DFT results

[PBEsol+D3(BJ)] cotunnite-type calcium difluoride, -1% [010] uniaxial strain: hole eff. mass (directional harmonic avg.) = 2.198 m0
[PBE+D3(BJ)] GeSi2O6 [C2], +1% biaxial strain in the (001) plane (remark: doubtful): hole eff. mass (directional harmonic avg.) = 3.301 m0
[PBE] MgZn6Se7 [R3m], +1.6% biaxial strain in the (0001) plane, other dimensions held: hole eff. mass (directional harmonic avg.) = 0.290 m0, strain energy per atom = 4.492 meV atom⁻¹, average in-plane stress (σxx + σyy)/2 (tensile > 0) = 1.962 GPa
[PBEsol] WHfO5 [No. 107], fixed TiWO5 cell (remark: doubtful): hole eff. mass (directional harmonic avg.) = 1.528 m0
[PBEsol] Pb4S3Te [R-3m] (remark: doubtful): hole eff. mass (directional harmonic avg.) = 0.107 m0
[r2SCAN] SnHfPb2O6 [No. 123], pressurized to 10 GPa: hole eff. mass (directional harmonic avg.) = 0.505 m0
[PBE] Ge2SiN4 [No. 11], -3% biaxial strain parallel to (001) (remark: doubtful): hole eff. mass (directional harmonic avg.) = 5.243 m0, strain energy per atom = 26.58 meV atom⁻¹
[r2SCAN] ordered W0.75Mo0.25S2 [No. 44], -1% biaxial strain parallel to (010): hole eff. mass (directional harmonic avg.) = 0.667 m0
[PBE] ordered Ga1.5Al0.5O3 [No. 8], biaxially strained by +3% in the (001) plane, cell otherwise fixed (remark: doubtful): hole eff. mass (directional harmonic avg.) = 0.895 m0
[r2SCAN] ordered In0.75Ga0.25Te0.5Se0.5 [No. 22] (remark: doubtful: the gap is so narrow that the bands may be inverted): hole eff. mass (directional harmonic avg.) = 0.350 m0
[PBE] ordered YSc0.5Al0.5N2 [No. 160] (remark: doubtful: the gap is so narrow that the bands may be inverted): hole eff. mass (directional harmonic avg.) = 0.409 m0
[GFN1-xTB (tight binding)] ordered MoSeTe0.25S0.75 [No. 8], +3% [100] uniaxial strain (remark: doubtful): hole eff. mass (directional harmonic avg.) = 1.661 m0
[r2SCAN] NbVRb2O6 [No. 225] (remark: doubtful): hole eff. mass (directional harmonic avg.) = 1.427 m0
[PBE+D3] ZnSn2CaO4 [No. 107]: hole eff. mass (directional harmonic avg.) = 1.658 m0
[r2SCAN] alpha-elemental boron, biaxially strained by -2.4% in the (10-10) plane, cell otherwise fixed: hole eff. mass (directional harmonic avg.) = 0.249 m0; vs experiment: unstrained B (β-rhombohedral, R-3m): hole mass 1.8 m_e
[PBEsol] BiAl2LaO6 [No. 155]: hole eff. mass (directional harmonic avg.) = 1.748 m0
[PBE] ordered SrZr0.5Hf0.5O3 [No. 38] (remark: doubtful): hole eff. mass (directional harmonic avg.) = 1.346 m0
[LDA] ZrTiO4 [Pc], -3.6% biaxial strain in the (010) plane, other dimensions held (remark: doubtful): hole eff. mass (directional harmonic avg.) = 1.964 m0
[PBE] HfTiO4 [P-4m2] (remark: doubtful): hole eff. mass (directional harmonic avg.) = 1.215 m0
[PBEsol] AlGa2N3 [No. 156], -1% biaxial strain parallel to (11-20): hole eff. mass (directional harmonic avg.) = 0.626 m0, strain energy per atom = 2.820 meV atom⁻¹, average in-plane stress (σxx + σyy)/2 (tensile > 0) = -3.954 GPa
[LDA] ordered Sn0.25Ge0.25Si0.5O2 [No. 1], +0.5% biaxial strain parallel to (001): hole eff. mass (directional harmonic avg.) = 2.524 m0, strain energy per atom = 0.101 meV atom⁻¹, average in-plane stress (σxx + σyy)/2 (tensile > 0) = 0.237 GPa
[revPBE+D3(BJ)] K4NaAgCl6 [Cmmm] (remark: doubtful): hole eff. mass (directional harmonic avg.) = 1.941 m0
[PBEsol] Re2O4Cl5 [P1] (remark: doubtful): hole eff. mass (directional harmonic avg.) = 5.482 m0
[LAK] ordered Zr0.25Ti0.75O2 [No. 71]: hole eff. mass (directional harmonic avg.) = 2.169 m0
[PW91] ordered Rb0.5Li0.5SrCl3 [No. 123], pressurized to 3 GPa (remark: doubtful): hole eff. mass (directional harmonic avg.) = 2.916 m0
[WC] NaLiNb2O6 [R3]: hole eff. mass (directional harmonic avg.) = 2.845 m0
[LDA] ordered Ge0.5Si0.5O2 [No. 65], +1% biaxial strain parallel to (001): hole eff. mass (directional harmonic avg.) = 1.289 m0, strain energy per atom = 2.446 meV atom⁻¹, average in-plane stress (σxx + σyy)/2 (tensile > 0) = 4.507 GPa
[LDA] GaAlO3 [No. 148], -3% biaxial strain parallel to (0001): hole eff. mass (directional harmonic avg.) = 1.492 m0
[rVV10] ordered Ge0.25Sn0.75O [No. 99]: hole eff. mass (directional harmonic avg.) = 1.679 m0
[r2SCAN] NbZr2AlO8 [No. 82], -2% [001] uniaxial strain (remark: doubtful): hole eff. mass (directional harmonic avg.) = 1.774 m0
[r2SCAN] SrKCO3F [No. 187], +0.75% [0001] uniaxial strain (remark: doubtful): hole eff. mass (directional harmonic avg.) = 1.980 m0
[PBEsol] Ti3Si3N8 [P-6]: hole eff. mass (directional harmonic avg.) = 1.732 m0